DFT results

With r2SCAN+rVV10, we obtain for BaKAsS3 (P2_1/c) an enthalpy of formation of -1.39 eV per atom.
Calculations on Ir3RhSr2As4 (P-4m2) with DFT-r2SCAN yield an enthalpy of formation of -0.72 eV per atom.
Calculations on Al4Ga2IrLa (P4/mmm) with DFT-r2SCAN yield an enthalpy of formation of -0.75 eV per atom.
Calculations on AlGa2Pt2 (P-3m1) with DFT-r2SCAN yield an enthalpy of formation of -0.79 eV per atom.
With DFT-r2SCAN, we obtain for Mg16CoAl12 (Cm) an enthalpy of formation of -0.01 eV per atom.
Calculations on C7H11N3O2S (P-1) with r2SCAN+rVV10 yield an enthalpy of formation of -0.25 eV per atom.
Calculations on GaFe4Y (F-43m) with DFT-r2SCAN yield an enthalpy of formation of 0.00 eV per atom.
Calculations on NiSr2SbO6 (C2/m) with r2SCAN+U yield an enthalpy of formation of -2.20 eV per atom.
Calculations on In6YCa5 (Immm) with DFT-r2SCAN yield an enthalpy of formation of -0.58 eV per atom.
Calculations on Y3LiSiS7 (P6_3) with DFT-r2SCAN yield an enthalpy of formation of -1.92 eV per atom.
With DFT-r2SCAN, we obtain for In2Ga3Bi (C2/m) an enthalpy of formation of 0.08 eV per atom.
Calculations on TiTa2Mo5 (I4/mmm) with DFT-r2SCAN yield an enthalpy of formation of -0.13 eV per atom.
Calculations on C17H14O5S (P-1) with r2SCAN+rVV10 yield an enthalpy of formation of -0.24 eV per atom.
With DFT-r2SCAN, we obtain for HfMoAg (P4/nmm) an enthalpy of formation of -0.09 eV per atom.
With r2SCAN+rVV10, we obtain for C3H6N2O2S (P21/c) an enthalpy of formation of -0.48 eV per atom.
With r2SCAN+U, we obtain for VNbF6 (P-1) an enthalpy of formation of -3.18 eV per atom.
With DFT-r2SCAN, we obtain for Al2ZnIr2MnTi2 (P-4m2) an enthalpy of formation of -0.75 eV per atom.
With r2SCAN+U, we obtain for Mn5Cd3Cl16 (Cm) an enthalpy of formation of -1.52 eV per atom.
Calculations on MnRb6Se4 (P6_3mc) with r2SCAN+rVV10 yield an enthalpy of formation of -1.28 eV per atom.
Calculations on Ni5MgSb (P4/mmm) with DFT-r2SCAN yield an enthalpy of formation of -0.03 eV per atom.
Calculations on C16H13N3 (P-1) with r2SCAN+rVV10 yield an enthalpy of formation of 0.03 eV per atom.
With DFT-r2SCAN, we obtain for Ru5CrV4 (P4/mmm) an enthalpy of formation of -0.24 eV per atom.
Calculations on Ba3B6O13H2 (Pc) with DFT-r2SCAN yield an enthalpy of formation of -2.70 eV per atom.
With DFT-r2SCAN, we obtain for NpK6O6 (R-3) an enthalpy of formation of -2.13 eV per atom.